r2SCAN+D3(BJ) predicts that Sc2STe2 in Cm has a V/N of 26.8 Å³/atom. DFT (PBEsol) predicts that ordered CoAl0.75Ga1.25 in P-43m has a V/N of 14.5 Å³/atom. DFT (PBEsol) gives ordered ZrRhSb0.75As0.25 in P-43m a V/N of 19.9 Å³/atom. hybrid DFT (HSE06) gives Co2HfBGe in I4mm a V/N of 12.0 Å³/atom. MACE-MPA-0 (machine-learned potential) gives Zr3TiMo2N6 in C2/m a V/N of 11.5 Å³/atom. HSEsol predicts that Al2Pd3Ca in P6/mmm has a V/N of 17.4 Å³/atom. DFT (r2SCAN) gives Au2Ag2GeSb3 in P4/mmm a V/N of 22.6 Å³/atom. hybrid DFT (HSE06) gives MgCd2S3 in Cc a V/N of 24.5 Å³/atom.